| compound | system | theory | average Si–N bond length over 3 bonds to the defect Si [Å] |
|---|---|---|---|
| 2H-aluminum nitride | Si(Al)–Ti(Al) pair, charge 0, C1 symmetry | PBEsol at r2SCAN's lattice | 1.763 |